DFT results

Calculations on the elementary step CH2NC* → CH2* + CN* on Si-terminated RhSi(011) in the MnP structure (b < a < c setting) with harmonic transition-state theory on optB88-vdW//rev-vdW-DF2 (remark: the same calculation in rev-vdW-DF2 missed its lab check on barriers) yield a log10 kf(200 °C) in s⁻¹ of 1.1, a log10 kf(300 °C) in s⁻¹ of 3.4, a log10 kf(400 °C) in s⁻¹ of 5.1 and a common logarithm of the rate constant of the back reaction in s⁻¹ per site, at 300 °C and unit coverages of 2.3.

With harmonic transition-state theory on r²SCAN+rVV10//rev-vdW-DF2, we obtain for the reaction N2H4* → NH2NH* + H* on Rh(111) precovered with 1.3 acac per nm² (1.57 nm² cell, acac: acetylacetonate) (remark: the same calculation in rev-vdW-DF2 missed its lab check on clean surfaces' barriers; the slab's lower magnetic state isn't used) a log10 kf(200 °C) in s⁻¹ of 4.3, a log10 kf(300 °C) in s⁻¹ of 5.8, a log10 kf(400 °C) in s⁻¹ of 6.9 and a common logarithm of the rate constant of the back reaction in s⁻¹ per site, at 300 °C and unit coverages of 2.3.

Calculations on the elementary step *SiOC(CH3)(CHC(CH3)(O)) → *acac + *Si over Cu(111) (acac: acetylacetonate) with harmonic transition-state theory on r²SCAN+rVV10//rev-vdW-DF2 (remark: the same calculation in rev-vdW-DF2 missed its lab check on barriers) yield a log10 kf(200 °C) in s⁻¹ of 5.3, a log10 kf(300 °C) in s⁻¹ of 6.6, a log10 kf(400 °C) in s⁻¹ of 7.5 and a common logarithm of the rate constant of the back reaction in s⁻¹ per site, at 300 °C and unit coverages of 10.1.

With harmonic transition-state theory on RPBE//rev-vdW-DF2, we obtain for surface decomposition of AlH2(CH3)* to AlH(CH3)* + H* on the Al termination of Al3Ti(110) a log10 kf(200 °C) in s⁻¹ of 9.9, a log10 kf(300 °C) in s⁻¹ of 10.6, a log10 kf(400 °C) in s⁻¹ of 11.1, a common logarithm of the rate constant of the back reaction in s⁻¹ per site, at 300 °C and unit coverages of 11.1 and a log10 of the probability of reaction per surface impingement from the gas at 300 °C of 0.0.

Calculations on SiH2Cl* decomposition to SiHCl* + H* on the Si termination of C49-TiSi2(021) in the a < c < b cell setting with harmonic transition-state theory on RPBE//rev-vdW-DF2 (remark: the barrier may be too low, as DFT didn't follow the whole path) yield a log10 kf(200 °C) in s⁻¹ of 7.5, a log10 kf(300 °C) in s⁻¹ of 8.5, a log10 kf(400 °C) in s⁻¹ of 9.2 and a common logarithm of the rate constant of the back reaction in s⁻¹ per site, at 300 °C and unit coverages of 6.5.

Calculations on the reaction MoO(acac)2(OH)* → MoO2(acac)2* + H* on Mo(110) (acac: acetylacetonate) with harmonic transition-state theory on RPBE//rev-vdW-DF2 (remark: the program warned about an electronic state) yield a log10 kf(200 °C) in s⁻¹ of 2.2, a log10 kf(300 °C) in s⁻¹ of 4.1 and a log10 kf(400 °C) in s⁻¹ of 5.5.

With harmonic transition-state theory on rev-vdW-DF2, we obtain for the reaction Ta(HI)N* → TaN* + HI* on N-terminated ε-TaN(10-11) (remark: this method missed its lab check on barriers; the saddle is mainly another motion than the bond's breaking; further bonds break past the saddle) a log10 kf(200 °C) in s⁻¹ of 9.3, a log10 kf(300 °C) in s⁻¹ of 9.9, a log10 kf(400 °C) in s⁻¹ of 10.4 and a common logarithm of the rate constant of the back reaction in s⁻¹ per site, at 300 °C and unit coverages of 7.1.

Calculations on SiH3N(CH3)2(ads) → SiH2N(CH3)2(ads) + H(ads) on CoSi2(111) (Si termination, Si precoverage 16.1 nm⁻²) (supercell area of 1.12 nm²) with harmonic transition-state theory on r²SCAN+rVV10//rev-vdW-DF2 (remark: the same calculation in rev-vdW-DF2 missed its lab check on clean surfaces' barriers; may be too fast, as any rise to the separated fragments isn't counted) yield a log10 kf(200 °C) in s⁻¹ of 8.8, a log10 kf(300 °C) in s⁻¹ of 9.4, a log10 kf(400 °C) in s⁻¹ of 9.8 and a log10 of the probability of reaction per surface impingement from the gas at 300 °C of -1.0.

Calculations on the reaction MoCp2(NH)* + H* → MoCp(NH)* + CpH* on Mo/N-terminated β-Mo2N(001) with harmonic transition-state theory on optB88-vdW//rev-vdW-DF2 (remark: the same calculation in rev-vdW-DF2 missed its lab check on barriers; the program warned about an electronic state; a lower path, on which other bonds change too, may exist) yield a log10 of the site-normalized forward rate constant in s⁻¹ at unit coverages, 200 °C of -1.2, a log10 of the site-normalized forward rate constant in s⁻¹ at unit coverages, 300 °C of 1.4 and a log10 of the site-normalized forward rate constant in s⁻¹ at unit coverages, 400 °C of 3.3.

Calculations on the reaction CH3CH2C* → CH3CHC* + H* on Al-terminated Al3Ta(110) with harmonic transition-state theory on optB88-vdW//rev-vdW-DF2 (remark: the same calculation in rev-vdW-DF2 missed its lab check on barriers) yield a log10 kf(200 °C) in s⁻¹ of 2.0, a log10 kf(300 °C) in s⁻¹ of 3.9, a log10 kf(400 °C) in s⁻¹ of 5.2 and a common logarithm of the rate constant of the back reaction in s⁻¹ per site, at 300 °C and unit coverages of 6.7.

Calculations on Ni–I bond scission of NiI* to Ni* + I* over Ni(111) with harmonic transition-state theory on optB88-vdW//rev-vdW-DF2 (remark: the same calculation in rev-vdW-DF2 missed its lab check on barriers) yield a log10 kf(200 °C) in s⁻¹ of 10.9, a log10 kf(300 °C) in s⁻¹ of 11.1, a log10 kf(400 °C) in s⁻¹ of 11.3 and a common logarithm of the rate constant of the back reaction in s⁻¹ per site, at 300 °C and unit coverages of 11.7.

Calculations on the step from cyclo[C(CH2CH3)CHCH(O)CHCH]* and O* (initial state) to cyclo[C(CHCH3)CHCH(O)CHCH]* and OH* (final state) on the Ru(10-11) facet with harmonic transition-state theory on RPBE//rev-vdW-DF2 yield a log10 of the site-normalized forward rate constant in s⁻¹ at unit coverages, 200 °C of -1.3, a log10 of the site-normalized forward rate constant in s⁻¹ at unit coverages, 300 °C of 1.2, a log10 of the site-normalized forward rate constant in s⁻¹ at unit coverages, 400 °C of 2.9 and a common logarithm of the rate constant of the back reaction in s⁻¹ per site, at 300 °C and unit coverages of 3.1.

With harmonic transition-state theory on optB88-vdW//rev-vdW-DF2, we obtain for the reaction CH2NH* → CHNH* + H* on Si-terminated TiSi(210) (axes b < c < a) (remark: the same calculation in rev-vdW-DF2 missed its lab check on barriers) a log10 kf(200 °C) in s⁻¹ of 7.2, a log10 kf(300 °C) in s⁻¹ of 8.3, a log10 kf(400 °C) in s⁻¹ of 9.0, a common logarithm of the rate constant of the back reaction in s⁻¹ per site, at 300 °C and unit coverages of 8.2 and a log10 of the probability of reaction per surface impingement from the gas at 300 °C of 0.0.

With harmonic transition-state theory on r²SCAN+rVV10//rev-vdW-DF2, we obtain for TiH(NH2)F* dissociation to Ti(NH2)F* + H* on the TiN(100) surface exposing both N and Ti (remark: the same calculation in rev-vdW-DF2 missed its lab check on barriers) a log10 kf(200 °C) in s⁻¹ of 1.4, a log10 kf(300 °C) in s⁻¹ of 3.4, a log10 kf(400 °C) in s⁻¹ of 4.9 and a common logarithm of the rate constant of the back reaction in s⁻¹ per site, at 300 °C and unit coverages of 9.4.

With harmonic transition-state theory on r²SCAN+rVV10//rev-vdW-DF2, we obtain for the reaction cyclo[CCCHCHCH]* → CCHCHCHC* on Ru/Si-terminated CsCl-type RuSi(110) (remark: the same calculation in rev-vdW-DF2 missed its lab check on barriers) a log10 kf(200 °C) in s⁻¹ of 4.2, a log10 kf(300 °C) in s⁻¹ of 5.8, a log10 kf(400 °C) in s⁻¹ of 6.9 and a log₁₀ of the backward rate constant kb (s⁻¹) at 300 °C of 5.9.

With harmonic transition-state theory on optB88-vdW//rev-vdW-DF2, we obtain for the reaction chain-C6* → CCCC* + C2* on Co/Si-terminated CoSi(100) (chain-C6: a chain of bare carbon atoms) (remark: the same calculation in rev-vdW-DF2 missed its lab check on barriers; the barrier may be far too high, as the path may not begin at the reactant's lowest pose) a log10 kf(200 °C) in s⁻¹ of -0.1, a log10 kf(300 °C) in s⁻¹ of 2.1, a log10 kf(400 °C) in s⁻¹ of 3.6 and a common logarithm of the rate constant of the back reaction in s⁻¹ per site, at 300 °C and unit coverages of 8.0.

Calculations on CH3CCH2* dissociation to CH2CCH2* + H* on the NiSi(111) surface exposing both Ni and Si with harmonic transition-state theory on rev-vdW-DF2 (remark: this method missed its lab check on barriers) yield a log10 kf(200 °C) in s⁻¹ of -2.4, a log10 kf(300 °C) in s⁻¹ of 0.3, a log10 kf(400 °C) in s⁻¹ of 2.2 and a common logarithm of the rate constant of the back reaction in s⁻¹ per site, at 300 °C and unit coverages of 2.0.

With harmonic transition-state theory on rev-vdW-DF2, we obtain for the elementary step cyclo[C(CH3)CH2CH2CH2CH2]* → cyclo[C(CH3)CH2CH2CH2CH]* + H* on the Ir(111) surface (remark: this method missed its lab check on barriers) a log10 kf(200 °C) in s⁻¹ of 9.8, a log10 kf(300 °C) in s⁻¹ of 10.4, a log10 kf(400 °C) in s⁻¹ of 10.8 and a common logarithm of the rate constant of the back reaction in s⁻¹ per site, at 300 °C and unit coverages of 6.0.

With harmonic transition-state theory on optB88-vdW//rev-vdW-DF2, we obtain for the reaction CH3N(C)CHCH* → CH3N(C)CHC* + H* on Al/Co-terminated CoAl(110) (remark: the same calculation in rev-vdW-DF2 missed its lab check on barriers; the program warned about an electronic state) a log10 kf(200 °C) in s⁻¹ of 11.4, a log10 kf(300 °C) in s⁻¹ of 11.7, a log10 kf(400 °C) in s⁻¹ of 12.0 and a common logarithm of the rate constant of the back reaction in s⁻¹ per site, at 300 °C and unit coverages of 7.5.

With harmonic transition-state theory on rev-vdW-DF2, we obtain for the reaction RuCl2(CO)* → RuCl2* + CO* on Al-terminated RuAl(100) (remark: this method missed its lab check on barriers; the saddle has no imaginary mode on a rigid slab) a log10 kf(200 °C) in s⁻¹ of -8.4, a log10 kf(300 °C) in s⁻¹ of -4.5, a log10 kf(400 °C) in s⁻¹ of -1.8 and a common logarithm of the rate constant of the back reaction in s⁻¹ per site, at 300 °C and unit coverages of 7.8.

Calculations on the reaction SiH3Cl* → SiH2Cl* + H* on Si-terminated ZrSi2(021) (axes c < a < b) with harmonic transition-state theory on optB88-vdW//rev-vdW-DF2 (remark: the same calculation in rev-vdW-DF2 missed its lab check on barriers; DFT didn't follow the whole path) yield a log10 kf(200 °C) in s⁻¹ of 9.1, a log10 kf(300 °C) in s⁻¹ of 9.7, a log10 kf(400 °C) in s⁻¹ of 10.0, a common logarithm of the rate constant of the back reaction in s⁻¹ per site, at 300 °C and unit coverages of 0.0 and a log10 of the probability of reaction per surface impingement from the gas at 300 °C of -2.0.

Calculations on bond cleavage in adsorbed MoF4 yielding MoF3* + F* on the Mo/Si termination of tetragonal MoSi2(110) with harmonic transition-state theory on optB88-vdW//rev-vdW-DF2 (remark: the same calculation in rev-vdW-DF2 missed its lab check on barriers) yield a log10 kf(200 °C) in s⁻¹ of 4.0, a log10 kf(300 °C) in s⁻¹ of 5.5, a log10 kf(400 °C) in s⁻¹ of 6.6 and a common logarithm of the rate constant of the back reaction in s⁻¹ per site, at 300 °C and unit coverages of 6.0.

Calculations on the formation of cyclo[C(CH2CH3)(SiI)CHCHCHCH]* and I* from cyclo[C(CH2CH3)(SiI2)CHCHCHCH]* on the Si termination of IrSi(011) (lattice constants b < a < c) with harmonic transition-state theory on optB88-vdW//rev-vdW-DF2 (remark: the same calculation in rev-vdW-DF2 missed its lab check on barriers) yield a log10 kf(200 °C) in s⁻¹ of 10.9, a log10 kf(300 °C) in s⁻¹ of 11.1, a log10 kf(400 °C) in s⁻¹ of 11.3 and a common logarithm of the rate constant of the back reaction in s⁻¹ per site, at 300 °C and unit coverages of 9.8.

Calculations on AlCl3* dissociation to AlCl2* + Cl* on the IrAl(110) surface exposing both Al and Ir with harmonic transition-state theory on rev-vdW-DF2 (remark: this method missed its lab check on barriers; the saddle is mainly another motion than the bond's breaking) yield a log10 kf(200 °C) in s⁻¹ of 10.0, a log10 kf(300 °C) in s⁻¹ of 10.5, a log10 kf(400 °C) in s⁻¹ of 10.8, a common logarithm of the rate constant of the back reaction in s⁻¹ per site, at 300 °C and unit coverages of 9.7 and a log10 of the probability of reaction per surface impingement from the gas at 300 °C of 0.0.

With harmonic transition-state theory on rev-vdW-DF2, we obtain for the reaction TaHCp2* → TaCp2* + H* on Si-terminated TaSi2(10-12) (remark: this method missed its lab check on barriers; the barrier may be too low, as DFT didn't follow the whole path; the barrier may be far too high, as the path may not begin at the reactant's lowest pose) a log10 kf(200 °C) in s⁻¹ of 3.7, a log10 kf(300 °C) in s⁻¹ of 5.2, a log10 kf(400 °C) in s⁻¹ of 6.3 and a common logarithm of the rate constant of the back reaction in s⁻¹ per site, at 300 °C and unit coverages of 6.1.

Calculations on the bond scission step AlI3* → AlI2* + I* on the Al/Ni-terminated (110) facet of NiAl decorated with Al adatoms at 12.8 nm⁻² (supercell area of 0.94 nm²) with harmonic transition-state theory on optB88-vdW//rev-vdW-DF2 (remark: the same calculation in rev-vdW-DF2 missed its lab check on clean surfaces' barriers; may be too fast, as any rise to the separated fragments isn't counted) yield a log10 kf(200 °C) in s⁻¹ of 9.7, a log10 kf(300 °C) in s⁻¹ of 10.2, a log10 kf(400 °C) in s⁻¹ of 10.5 and a log10 of the probability of reaction per surface impingement from the gas at 300 °C of 0.0.

Calculations on the reaction PF2O* → PF2* + O* on Co(0001) with harmonic transition-state theory on RPBE//rev-vdW-DF2 yield a log10 kf(200 °C) in s⁻¹ of -0.1, a log10 kf(300 °C) in s⁻¹ of 2.1, a log10 kf(400 °C) in s⁻¹ of 3.7 and a common logarithm of the rate constant of the back reaction in s⁻¹ per site, at 300 °C and unit coverages of 4.1.

Calculations on the W(110) surface reaction step N(CH3)2(s) + H2O(s) → HN(CH3)2(s) + OH(s), with (s) denoting an adsorbed surface species with harmonic transition-state theory on r²SCAN+rVV10//rev-vdW-DF2 (remark: the same calculation in rev-vdW-DF2 missed its lab check on barriers) yield a log10 of the site-normalized forward rate constant in s⁻¹ at unit coverages, 200 °C of 7.5, a log10 of the site-normalized forward rate constant in s⁻¹ at unit coverages, 300 °C of 8.4, a log10 of the site-normalized forward rate constant in s⁻¹ at unit coverages, 400 °C of 9.0 and a common logarithm of the rate constant of the back reaction in s⁻¹ per site, at 300 °C and unit coverages of 4.0.

With harmonic transition-state theory on rev-vdW-DF2, we obtain for the reaction HfCpN* → HfN* + (Cp)* on Hf/N-terminated HfN(100) (remark: this method missed its lab check on barriers; the program warned about an electronic state; DFT didn't follow the whole path) a log10 kf(200 °C) in s⁻¹ of 3.8, a log10 kf(300 °C) in s⁻¹ of 5.3, a log10 kf(400 °C) in s⁻¹ of 6.4 and a common logarithm of the rate constant of the back reaction in s⁻¹ per site, at 300 °C and unit coverages of 9.1.

Calculations on loss of N(CH3)3 from surface-bound AlH(N(CH3)3), giving AlH* + N(CH3)3*, on Al/Rh-terminated RhAl(110) with harmonic transition-state theory on optB88-vdW//rev-vdW-DF2 (remark: the same calculation in rev-vdW-DF2 missed its lab check on barriers; further bonds break past the saddle) yield a log10 kf(200 °C) in s⁻¹ of 2.8, a log10 kf(300 °C) in s⁻¹ of 4.8, a log10 kf(400 °C) in s⁻¹ of 6.2 and a common logarithm of the rate constant of the back reaction in s⁻¹ per site, at 300 °C and unit coverages of 5.9.

With harmonic transition-state theory on rev-vdW-DF2, we obtain for SiCl4_ads → SiCl3_ads + Cl_ads on silicon-terminated tetragonal WSi2(112) (remark: this method missed its lab check on barriers; the saddle is mainly another motion than the bond's breaking) a log10 kf(200 °C) in s⁻¹ of 7.7, a log10 kf(300 °C) in s⁻¹ of 8.5, a log10 kf(400 °C) in s⁻¹ of 9.1, a common logarithm of the rate constant of the back reaction in s⁻¹ per site, at 300 °C and unit coverages of -4.9 and a log10 of the probability of reaction per surface impingement from the gas at 300 °C of -4.0.

Calculations on HN(CH3)2* ⟶ N(CH3)2* + H* at the Si-terminated (011) facet of PtSi (lattice constants b < a < c) with harmonic transition-state theory on r²SCAN+rVV10//rev-vdW-DF2 (remark: the same calculation in rev-vdW-DF2 missed its lab check on barriers) yield a log10 kf(200 °C) in s⁻¹ of 4.6, a log10 kf(300 °C) in s⁻¹ of 6.1, a log10 kf(400 °C) in s⁻¹ of 7.2, a common logarithm of the rate constant of the back reaction in s⁻¹ per site, at 300 °C and unit coverages of -0.3 and a log10 of the probability of reaction per surface impingement from the gas at 300 °C of 0.0.